Calculated properties

[r2SCAN] Y5PtSe4 (No. 139): E_form = -1.89 eV/atom
[PBEsol] Ra2TeH2 (I4/mmm): E_form = -0.94 eV/atom
[PBEsol] Mg2NiO4 (No. 65): E_form = -1.99 eV/atom
[HSE06] hafnium germanate (No. 141): E_form = -2.67 eV/atom
[PBEsol] CuSbTe (No. 62): E_form = 0.00 eV/atom
[LDA] La2Nb2O5S2 (I4/mmm) (remark: doubtful: it includes the strain energy of another functional's geometry): E_form = -2.88 eV/atom
[PBEsol] Ba2Ti3Se8 (C2/m): E_form = -1.33 eV/atom
[vdW-DF2] Mg2Cd2PdPtCu6 (No. 160) (remark: doubtful: it includes the strain energy of another functional's geometry): E_form = -0.19 eV/atom
[PET-OMAD-S (machine-learned potential)] ZrTa4C5 (I4/mmm): E_form = -0.75 eV/atom
[optB88-vdW] La4Sn3 (I-43d) (remark: doubtful: it includes the strain energy of another functional's geometry): E_form = -0.78 eV/atom
[LDA] PtAg3 (No. 187) (remark: doubtful: it includes the strain energy of another functional's geometry): E_form = 0.01 eV/atom
[OFR2] Pd3AgTe (P21/m) (remark: doubtful: it includes the strain energy of another functional's geometry): E_form = -0.18 eV/atom
[PBEsol] K2HSBr (No. 11): E_form = -1.22 eV/atom
[vdW-DF3-opt1] V4AgAuS8 (No. 8) (remark: doubtful: it includes the strain energy of another functional's geometry): E_form = -0.92 eV/atom
[HSE06] Sr5NbV3O15 (P3m1): E_form = -2.89 eV/atom
[r2SCAN-L] ZrFeNiPd3 (No. 160) (remark: doubtful: it includes the strain energy of another functional's geometry): E_form = -0.20 eV/atom